Simulation summary

PBEsol run on Ge-I, substitutional I impurity (IGe), q = +1 (remark: rough, as its electronic state depends on the k-points; the host's gap nearly or wholly closes in this functional; the force constants are rough) finished: stretching force constant between I and Ge (the 4 nearest Ge) = 1.6 eV/Å²